## cubic hafnium zirconium iridium boride (HfZrIr6B) [#216], +3% (001) biaxial strain
BEEF-vdW results
density of states within about 0.2 eV of the Fermi level: 0.442 states/eV per atom

## trigonal HfPt2Se5Te [#156]
rev-vdW-DF2 results
density of states within about 0.2 eV of the Fermi level: 0.142 states/eV per atom

## rhombohedral Sr-Pt-Al compound Sr2PtAl [#160]
r2SCAN meta-GGA results
density of states within about 0.2 eV of the Fermi level: 0.771 states/eV per atom
mean Fermi velocity: 4.500 10⁵ m/s

## tetragonal niobium selenide (Nb2Se) [#129], +2% (001) biaxial strain, out-of-plane dimension fixed
SOGGA results
density of states within about 0.2 eV of the Fermi level: 0.623 states/eV per atom

## Hf2Nb2Ge3 [R-3m]
r2SCAN meta-GGA results
density of states within about 0.2 eV of the Fermi level: 0.326 states/eV per atom

## trigonal Ge2Si5C [#156]
DFT (PBEsol) results
density of states within about 0.2 eV of the Fermi level: 0.127 states/eV per atom

## rhombohedral tantalum tungsten zirconium carbide (TaWZr2C4) [#166], in the unit cell of VWZr2C4
r2SCAN meta-GGA results
density of states within about 0.2 eV of the Fermi level: 0.278 states/eV per atom

## tetragonal EuSnSeTe [#119]
r2SCAN meta-GGA results
density of states within about 0.2 eV of the Fermi level: 1.321 states/eV per atom
spin polarisation near the Fermi level: 95.92 %
largest spin moment on one atom: 6.523 μB

## hexagonal strontium zinc silicide (SrZnSi) [#187], in the unit cell of LaZnSi
WC results
density of states within about 0.2 eV of the Fermi level: 0.404 states/eV per atom
mean Fermi velocity: 3.710 10⁵ m/s

## monoclinic La3B2C2N2 [#12], -1% (100) biaxial strain
DFT (PBEsol) results
density of states within about 0.2 eV of the Fermi level: 0.218 states/eV per atom
energy relative to the unstrained cell: 1.786 meV/atom
mean in-plane stress, positive in tension: -1.788 GPa

## hexagonal C40 titanium disilicide, -1% (10-10) biaxial strain
DFT (PBEsol) results
density of states within about 0.2 eV of the Fermi level: 0.394 states/eV per atom
energy relative to the unstrained cell: 3.848 meV/atom
mean in-plane stress, positive in tension: -4.265 GPa

## cubic Fe-Ru compound Fe7Ru [#225]
r2SCAN+rVV10 results
remark: doubtful: the average over energy may be far from the value at the Fermi level itself, and can even change the other way
density of states within about 0.2 eV of the Fermi level: 0.818 states/eV per atom

## CoSc2O [R-3m], -3% uniaxial strain along [0001], other dimensions held
HSEsol results
density of states within about 0.2 eV of the Fermi level: 0.415 states/eV per atom
mean Fermi velocity: 4.951 10⁵ m/s
energy relative to the unstrained cell: 10.43 meV/atom
uniaxial stress, positive in tension: -8.581 GPa

## Ta6FeBi2 [P-62m], on the lattice of Ta6FeSb2
AM05 results
density of states within about 0.2 eV of the Fermi level: 0.611 states/eV per atom

## D022 zirconium trialuminide
HSE06 hybrid DFT results
density of states within about 0.2 eV of the Fermi level: 0.252 states/eV per atom
mean Fermi velocity: 8.185 10⁵ m/s

## tetragonal Cr-Ru-Fe compound CrRuFe2 [#123], under uniaxial strain of +2.4% in the [110] direction
DFT (PBEsol) results
remark: doubtful
density of states within about 0.2 eV of the Fermi level: 1.162 states/eV per atom
mean Fermi velocity: 3.332 10⁵ m/s
spin polarisation near the Fermi level: -29.68 %
largest spin moment on one atom: 1.350 μB
energy relative to the unstrained cell: 7.499 meV/atom
uniaxial stress, positive in tension: 8.659 GPa

## Ba2IrPtSe6 [Fm-3m]
DFT (PBEsol) results
remark: doubtful
density of states within about 0.2 eV of the Fermi level: 1.083 states/eV per atom

## FeCo2Pb [Fm-3m]
HSE06 hybrid DFT results
density of states within about 0.2 eV of the Fermi level: 0.370 states/eV per atom
spin polarisation near the Fermi level: -40.29 %
shear modulus (Hill average): 53.67 GPa
Young's modulus (Hill average): 137.6 GPa
elastic constant C11: 160.8 GPa
elastic constant C12: 77.22 GPa

## hexagonal Pd-Mg compound Pd5Mg [#189]
r2SCAN meta-GGA results
density of states within about 0.2 eV of the Fermi level: 1.116 states/eV per atom
shear modulus (Hill average): 47.07 GPa
Young's modulus (Hill average): 128.2 GPa
elastic constant C11: 221.3 GPa
elastic constant C12: 130.6 GPa
elastic constant C13: 114.7 GPa

## trigonal Pt3TeS3Se2 [#156], -2% (0001) biaxial strain
r2SCAN+rVV10 results
density of states within about 0.2 eV of the Fermi level: 0.115 states/eV per atom

## Sc2Ru3Co [R-3m]
r2SCAN meta-GGA results
density of states within about 0.2 eV of the Fermi level: 0.713 states/eV per atom
spin polarisation near the Fermi level: -24.64 %
shear modulus (Hill average): 52.20 GPa
Young's modulus (Hill average): 143.0 GPa
elastic constant C11: 268.5 GPa
elastic constant C12: 185.9 GPa

## tetragonal Hf-Co-Ga compound HfCoGa5 [#123]
r2SCAN meta-GGA results
density of states within about 0.2 eV of the Fermi level: 0.327 states/eV per atom

## orthorhombic ordered Ti0.75Zr0.25C [#65], in the unit cell of Ti3VC4
OFR2 results
density of states within about 0.2 eV of the Fermi level: 0.139 states/eV per atom

## gamma-TiCu [#129], shear strain of +1.5% between the [001] and [100] directions
DFT-LDA results
density of states within about 0.2 eV of the Fermi level: 0.582 states/eV per atom
mean Fermi velocity: 4.032 10⁵ m/s
energy relative to the unstrained cell: 0.958 meV/atom
shear stress: 1.506 GPa

## tetragonal Fe-Au-Pd-Ni compound Fe2AuPdNi4 [#123]
DFT-LDA results
density of states within about 0.2 eV of the Fermi level: 1.064 states/eV per atom
spin polarisation near the Fermi level: -72.30 %
shear modulus (Hill average): 97.73 GPa
Young's modulus (Hill average): 257.1 GPa
elastic constant C11: 318.7 GPa
elastic constant C12: 181.3 GPa

## tetragonal Sb2S2Te [#139]
AM05 results
density of states within about 0.2 eV of the Fermi level: 0.332 states/eV per atom

## trigonal Hf2NbS3Te3 [#156]
SOGGA results
density of states within about 0.2 eV of the Fermi level: 0.519 states/eV per atom

## ScIr2Cd [Fm-3m], on the lattice of ScIr2In
HSEsol results
density of states within about 0.2 eV of the Fermi level: 0.360 states/eV per atom
mean Fermi velocity: 8.712 10⁵ m/s

## LiHgBi [Cmcm]
OFR2 results
density of states within about 0.2 eV of the Fermi level: 0.403 states/eV per atom

## tetragonal Y-Pt-Zn-Pb compound Y2Pt4ZnPb3 [#115]
SCAN results
density of states within about 0.2 eV of the Fermi level: 0.439 states/eV per atom

## monoclinic Pt-Cu-Al compound Pt2CuAl [#10]
HSE06 hybrid DFT results
density of states within about 0.2 eV of the Fermi level: 0.322 states/eV per atom
mean Fermi velocity: 7.486 10⁵ m/s

## tetragonal Mn-Fe-Ni compound MnFe2Ni [#123], -1.6% (001) biaxial strain
DFT (PBEsol) results
remark: doubtful
density of states within about 0.2 eV of the Fermi level: 1.073 states/eV per atom
mean Fermi velocity: 3.150 10⁵ m/s
spin polarisation near the Fermi level: 4.81 %
largest spin moment on one atom: 1.746 μB
energy relative to the unstrained cell: 5.691 meV/atom
mean in-plane stress, positive in tension: -5.838 GPa